amorphous In-Zn oxide (In:Zn = 2:1), O atom (neighbours In at 2.08 Å (which has 4 O), In at 2.22 Å (6 O), In at 2.25 Å (6 O), In at 2.31 Å (5 O)), defect-free, quenched sample 8, 1 eV broadening, energy scale calibrated to ZnO's measured peak
functional: r²SCAN with half a core hole
remark: not checked against measurements; a learned potential made the glass
X-ray absorption cross-section σ at O K-edge peak 1 of 3: 1.13 Mb
X-ray absorption cross-section σ at the 2nd of 3 O K-edge peaks: 0.93 Mb
peak absorption cross section σ_peak at the oxygen K edge (3rd peak out of 3): 0.46 Mb

SiHBr3(ads) → SiHBr2(ads) + Br(ads) on clean Si-terminated ZrSi2(021), axes c < a < b
functional: harmonic transition-state theory on RPBE//rev-vdW-DF2
remark: the saddle is mainly another motion than the bond's breaking; the reactant is unbound in this method, so this means little
decadic logarithm of the forward rate coefficient in s⁻¹ at 200 °C: 8.8
decadic logarithm of the forward rate coefficient in s⁻¹ at 300 °C: 9.4
decadic logarithm of the forward rate coefficient in s⁻¹ at 400 °C: 9.8

hydroxylated m-HfO2(-111) with 2.3 terminal OH, 2.3 bridging OH and 2.3 H2O per nm², Ga atom (in C2H6Ga; bonded to 2 C, and to 2 O of the surface) of the adsorbed product of the step O-H* + GaMe3 → O-GaMe2* + CH4, coverage 0.76 per nm²
functional: PBEsol ΔSCF on r²SCAN+rVV10 geometries
remark: not checked against measurements; the product may have lower forms
Ga 2p3/2 binding energy minus that of Ga bonded to 3 C in gaseous trimethylgallium: -1.39 eV

bare (110)-oriented tantalum surface, ordered monolayer of the phosphonic acid C4H11O3P (R-PO(OH)2 → RPO3* + H2, R = butyl), 5.21 molecules per nm², 2 per cell
functional: BEEF-vdW on rev-vdW-DF2 geometries
remark: this kind of calculation missed its lab check; such changes were mostly too negative
work function change upon coating: -2.84 eV

surface reaction RuCl2(CO)3(ads) + AlH2(ads) → RuCl(CO)3(ads) + AlH2Cl(ads) on Al/Ru-terminated RuAl(110)
functional: harmonic transition-state theory on r²SCAN+rVV10//rev-vdW-DF2
remark: the same calculation in rev-vdW-DF2 missed its lab check on barriers; the slab's lower magnetic state isn't used
log10 of the site-normalized forward rate constant in s⁻¹ at unit coverages, 200 °C: 3.4
log10 of the site-normalized forward rate constant in s⁻¹ at unit coverages, 300 °C: 5.1
log10 of the site-normalized forward rate constant in s⁻¹ at unit coverages, 400 °C: 6.4
log10 of the backward rate constant in site⁻¹ s⁻¹ at 300 °C and unit coverages: -10.0

hydroxylated wz-ZnO(0001) (5.6 μ-OH nm⁻²), surface Zn atom (bonded to 4 O; 1.3 Å below the adsorbate-free surface's top heavy atom; one of 2 alike) beside reacted HCl (split into Cl (on Zn) and H (on O)), coverage 0.92 per nm²
functional: PBEsol ΔSCF on r²SCAN+rVV10 geometries
remark: its lab check passed, but had no case like this; the slab has an unscreened polarization field; the slab's own field lowers the top's lines by roughly 0.2 eV against the substrate's; other products may be lower
Zn 2p3/2 BE shift from the substrate signal: 0.43 eV

deprotonation of [Cr(C3H3O4)(H2O)4]²⁺ in water to give [Cr(C3H2O4)(H2O)4]⁺ and H⁺, ligand, in any protonation state: malonate
functional: PBE0-D3(BJ)/SMD//B3LYP-D4 with no outer waters and a literature proton hydration energy
remark: the same calculation in ωB97M-V/SMD missed its lab check; the method's mean absolute error on like measurements is 4.1 log units
pKa (25 °C): -5.1

a shorted capacitor of wurtzite Al0.67Sc0.33N (0001) between Pt(111) electrodes, 8 cation planes thick, ordered alloy with zigzag chains of the rarer cation, fcc Pt strained to fit the film, abrupt single-domain model, polarized from bottom to top, with one added N atom in the top electrode, one per 55 Å², neutral cell, planes counted from the interface that the polarization points away from
functional: r²SCAN+rVV10
remark: not checked against measurements
layer-resolved out-of-plane cation–anion polar shift (cation layer 1): 0.44 angstrom
layer-resolved out-of-plane cation–anion polar shift (cation layer 2): 0.51 angstrom
layer-resolved out-of-plane cation–anion polar shift (cation layer 3): 0.51 angstrom
layer-resolved out-of-plane cation–anion polar shift (cation layer 4): 0.51 angstrom
layer-resolved out-of-plane cation–anion polar shift (cation layer 5): 0.51 angstrom
layer-resolved out-of-plane cation–anion polar shift (cation layer 6): 0.51 angstrom